Within BLYP, a (110) surface slab of B4CO4 (with a thickness of about 12 Å, orientation given in the ordered crystal's own axes) is found to have a CBM depth below vacuum of 2.61 eV.
HgZn3Te4 (R3m) was studied in HSE06 hybrid DFT, where its theoretical max. energy gap near EF equals 1.235 eV and its theoretical HOMO-LUMO gap equals 1.235 eV.